Cl-terminated Ge(100)-(2×1) (one Cl per dimer atom), etch step (*Ge)2(*GeCl)GeCl + H2O(g) + H2O(g) → (*Ge)2(*GeCl)Ge(OH) + HCl(g) + H2O(g) (H2O replacing Cl, with a second H2O as the proton's relay), 1.28 nm² supercell; r2SCAN+rVV10; length of the newly formed Ge–O bond in the product 1.78 Å